Calculated properties

Within r2SCAN, IrCu5 [P4/mmm] is found to have a formation energy of 0.08 eV atom⁻¹.